## Zr3GaN (space group Cmcm), C substituting for N, 1 in 6
MACE-MPA-0 (machine-learned potential) results
substitutional energy: 1.73 eV